Simulation summary

We ran hybrid DFT (HSE06) on a (100) thin film of PdAg4Sn (about 9 Å thick, orientation given in the ordered crystal's axes, with copper in place of the outermost silver) and found that its calculated bandgap is 0.00 eV. We ran DFT (r2SCAN) on TlIn3ZrTe4 (space group P-1) and found that its calculated bandgap is 0.26 eV. When the (100) surface plane of SrO2 (space group Immm) (14.7 Å thick layer) is calculated with hybrid DFT (HSE06), the calculated bandgap is 3.38 eV. When the (100) surface plane of Y4CSn2 (space group I4/mmm) (11.8 Å thick layer) is calculated with DFT (r2SCAN), the calculated bandgap is 0.00 eV.